intermetallic W2CoNi in C2/m, no. 12 was studied in MACE-MPA-0 (machine-learned potential), where its Hill shear modulus equals 51.52 GPa, its Hill-averaged Young's modulus equals 145.5 GPa, its Hill-averaged Poisson ratio equals 0.412, its aggregate compressional wave velocity V_P equals 4.820 km s⁻¹, its v_t (polycrystal) equals 1.867 km s⁻¹ and its elastic-constant Debye temperature T_D equals 263.8 K.
RbLi2F3 (rubidium lithium fluoride) in I4/mmm, no. 139 was studied in DFT-PBEsol, where its Hill shear modulus equals 17.75 GPa, its Hill-averaged Young's modulus equals 47.52 GPa, its C11 equals 76.58 GPa, its C12 equals 73.81 GPa and its C13 equals 15.42 GPa.
Zn2Cd2SSe2Te in Amm2 was studied in PET-OMAD-S (machine-learned potential), where its Hill shear modulus equals 19.77 GPa, its Hill-averaged Young's modulus equals 52.86 GPa, its Γ-point frequency of the computational cell's topmost phonon branch equals 253.2 cm^-1, its excess enthalpy over a mechanical mixture of Amm2 Cd4SSe2Te and Amm2 Zn4SSe2Te equals 13.17 meV per atom, its Hill-averaged Poisson ratio equals 0.337 and its aggregate compressional wave velocity V_P equals 3.845 km s⁻¹.
K2O6ICl in Pm was studied in DFT-PBEsol, where its Hill shear modulus equals 10.18 GPa, its Hill-averaged Young's modulus equals 25.97 GPa, its Γ-point frequency of the computational cell's topmost phonon branch equals 946.2 cm^-1, its Hill-averaged Poisson ratio equals 0.276, its aggregate compressional wave velocity V_P equals 3.274 km s⁻¹ and its v_t (polycrystal) equals 1.822 km s⁻¹.
BaO6ScSrTi in F-43m, no. 216 was studied in MACE-MPA-0 (machine-learned potential), where its Hill shear modulus equals 66.91 GPa, its Hill-averaged Young's modulus equals 173.6 GPa, its Γ-point frequency of the computational cell's topmost phonon branch equals 706.4 cm^-1, its Hill-averaged Poisson ratio equals 0.297, its aggregate compressional wave velocity V_P equals 6.766 km s⁻¹ and its v_t (polycrystal) equals 3.632 km s⁻¹.
Al4SSe3Te2 in Cm, no. 8 was studied in DFT-PBEsol, where its Hill shear modulus equals 17.53 GPa, its Hill-averaged Young's modulus equals 42.66 GPa, its Γ-point frequency of the computational cell's topmost phonon branch equals 444.7 cm^-1, its excess enthalpy over a mechanical mixture of I41md Al2Se2Te and I41md Al2S2Te equals 0.596 meV per atom, its Hill-averaged Poisson ratio equals 0.216 and its aggregate compressional wave velocity V_P equals 3.539 km s⁻¹.
B1 indium nitride was studied in SevenNet-0 (machine-learned potential), where its Hill shear modulus equals 68.11 GPa, its Hill-averaged Young's modulus equals 179.5 GPa, its C11 equals 236.3 GPa, its C12 equals 128.5 GPa, its C44 equals 79.65 GPa and its Hill-averaged Poisson ratio equals 0.318.
Within DFT-PBEsol, B2GeMgO6 in R-3, no. 148 is found to have a Hill shear modulus of 98.19 GPa, a Hill-averaged Young's modulus of 244.0 GPa, a C11 of 387.9 GPa and a C12 of 108.7 GPa.
Within PET-OMat-S (machine-learned potential), RhPt2Ni2Al5 in P4/mmm is found to have a Hill shear modulus of 53.32 GPa, a Hill-averaged Young's modulus of 145.1 GPa, a C11 of 200.4 GPa, a C12 of 156.3 GPa, a C13 of 157.7 GPa and a C33 of 216.1 GPa.
Within MACE-MPA-0 (machine-learned potential), Mo2Ru3Ni in P-6m2 is found to have a Hill shear modulus of 88.59 GPa, a Hill-averaged Young's modulus of 238.4 GPa, a C11 of 390.6 GPa, a C12 of 203.1 GPa, a C13 of 178.7 GPa and a C33 of 410.0 GPa.
Within SevenNet-l3i5+D3(BJ) (machine-learned potential), Ca12GeO4SiSn2 in Pmm2, no. 25 is found to have a Hill shear modulus of 39.07 GPa, a Hill-averaged Young's modulus of 99.20 GPa, a Γ-point frequency of the computational cell's topmost phonon branch of 354.1 cm^-1, an excess enthalpy over a mechanical mixture of Pmma Ca6SnGeO2 and Pmma Ca6SnSiO2 of 0.635 meV per atom, a Hill-averaged Poisson ratio of 0.270 and an aggregate compressional wave velocity V_P of 5.983 km s⁻¹.
Within DFT (r2SCAN), Zn2Pt3Si (zinc platinum silicide) in R-3m, no. 166 is found to have a Hill shear modulus of 50.43 GPa, a Hill-averaged Young's modulus of 138.4 GPa, a C11 of 278.6 GPa, a C12 of 129.6 GPa, a C13 of 122.8 GPa and a C33 of 325.2 GPa.
Pb2SSe2Sn in Imm2, no. 44 was studied in PET-OMAD-S (machine-learned potential), where its Hill shear modulus equals 22.69 GPa, its Hill-averaged Young's modulus equals 59.21 GPa, its Hill-averaged Poisson ratio equals 0.305, its aggregate compressional wave velocity V_P equals 3.288 km s⁻¹, its v_t (polycrystal) equals 1.742 km s⁻¹ and its elastic-constant Debye temperature T_D equals 193.8 K.
Pt2AgSe3 (platinum silver selenide) in P-3m1, no. 164 was studied in DFT-PBEsol, where its Hill shear modulus equals 23.17 GPa, its Hill-averaged Young's modulus equals 62.51 GPa, its C11 equals 119.5 GPa, its C12 equals 52.11 GPa, its C13 equals 53.25 GPa and its C33 equals 78.14 GPa.
Cd2Mg4SSe6TeZn2 in Cm, no. 8 was studied in PET-OMat-S (machine-learned potential), where its Hill shear modulus equals 16.99 GPa, its Hill-averaged Young's modulus equals 45.33 GPa, its Γ-point frequency of the computational cell's topmost phonon branch equals 335.9 cm^-1, its excess enthalpy over a mechanical mixture of Cm Mg2ZnCdSSe3 and Cm Mg2ZnCdTeSe3 equals 3.044 meV per atom, its Hill-averaged Poisson ratio equals 0.334 and its aggregate compressional wave velocity V_P equals 4.049 km s⁻¹.
Cs2PdH6 (cesium palladium hydride) in Fm-3m, no. 225 was studied in hybrid DFT (HSE06), where its Hill shear modulus equals 5.47 GPa, its Hill-averaged Young's modulus equals 14.30 GPa, its C11 equals 19.83 GPa, its C12 equals 8.53 GPa, its C44 equals 5.36 GPa and its Hill-averaged Poisson ratio equals 0.306.
Within PET-MAD-S 1.6 (machine-learned potential), intermetallic TaW3Mo4 in Immm, no. 71 is found to have a Hill shear modulus of 100.1 GPa, a Hill-averaged Young's modulus of 257.4 GPa, a Hill-averaged Poisson ratio of 0.286, an aggregate compressional wave velocity V_P of 4.811 km s⁻¹, a v_t (polycrystal) of 2.634 km s⁻¹ and an elastic-constant Debye temperature T_D of 346.6 K.
MgBeHg4S6 (magnesium beryllium mercury sulfide) in Cm, no. 8 was studied in PET-OMat-S (machine-learned potential), where its Hill shear modulus equals 19.90 GPa, its Hill-averaged Young's modulus equals 53.34 GPa, its Γ-point frequency of the computational cell's topmost phonon branch equals 474.0 cm^-1, its excess enthalpy over a mechanical mixture of Cmc21 MgHg2S3 and Cmc21 BeHg2S3 equals 7.431 meV per atom, its Hill-averaged Poisson ratio equals 0.340 and its aggregate compressional wave velocity V_P equals 3.693 km s⁻¹.
As3Rh4SbZr4 in P-43m, no. 215 was studied in PET-MAD-S 1.6 (machine-learned potential), where its Hill shear modulus equals 56.69 GPa, its Hill-averaged Young's modulus equals 150.7 GPa, its Γ-point frequency of the computational cell's topmost phonon branch equals 240.5 cm^-1, its excess enthalpy over a mechanical mixture of F-43m ZrRhSb and F-43m ZrRhAs equals 10.55 meV per atom, its Hill-averaged Poisson ratio equals 0.329 and its aggregate compressional wave velocity V_P equals 5.262 km s⁻¹.
ordered PbS0.25Se0.75 in C2/m, no. 12 was studied in DFT-PBEsol, where its Hill shear modulus equals 30.71 GPa, its Hill-averaged Young's modulus equals 77.69 GPa, its Hill-averaged Poisson ratio equals 0.265, its aggregate compressional wave velocity V_P equals 3.418 km s⁻¹ and its v_t (polycrystal) equals 1.933 km s⁻¹.
Within PET-OMat-S (machine-learned potential), CsRbK2Sr4Bi4 in I4mm is found to have a Hill shear modulus of 4.59 GPa, a Hill-averaged Young's modulus of 12.38 GPa, a Γ-point frequency of the computational cell's topmost phonon branch of 137.7 cm^-1, an excess enthalpy over a mechanical mixture of P4mm RbKSr2Bi2 and P4mm CsKSr2Bi2 of 0.223 meV per atom, a Hill-averaged Poisson ratio of 0.348 and an aggregate compressional wave velocity V_P of 2.163 km s⁻¹.
Within PET-OMat-S (machine-learned potential), BeHg4Se5 in I-4 is found to have a Hill shear modulus of 18.33 GPa, a Hill-averaged Young's modulus of 48.59 GPa, a C11 of 65.74 GPa, a C12 of 33.04 GPa, a C13 of 39.51 GPa and a C33 of 62.38 GPa.
Within EAM (force field), intermetallic Ti4Co16Cu3Ni in P-43m, no. 215 is found to have a Hill shear modulus of 61.91 GPa, a Hill-averaged Young's modulus of 163.6 GPa, a Γ-point frequency of the computational cell's topmost phonon branch of 441.8 cm^-1, an excess enthalpy over a mechanical mixture of F-43m TiCo4Cu and F-43m TiCo4Ni of -0.038 meV per atom, a Hill-averaged Poisson ratio of 0.322 and an aggregate compressional wave velocity V_P of 5.561 km s⁻¹.
Within SevenNet-l3i5 (machine-learned potential), intermetallic LaCoZn in P-62m, no. 189 is found to have a Hill shear modulus of 20.07 GPa, a Hill-averaged Young's modulus of 55.16 GPa, a C11 of 91.85 GPa, a C12 of 56.00 GPa, a C13 of 66.01 GPa and a C33 of 101.8 GPa.